CoNiSe2 (No. 166); AM05; N(E) within ~0.2 eV of E_F: 0.896 states/eV per atom; Fermi-surface average of v_F: 1.962 10⁵ m/s; spin polarization P close to the Fermi level: -57.01 %; maximum site-projected spin moment: 0.469 μ_B
Zn2IrSr (No. 160), (0001) in-plane biaxial strain of -1.5%; GGA-PBEsol; N(E) within ~0.2 eV of E_F: 0.458 states/eV per atom; Fermi-surface average of v_F: 4.162 10⁵ m/s; strain energy: 7.045 meV/atom; average in-plane normal stress (+ tensile, − compressive): -3.484 GPa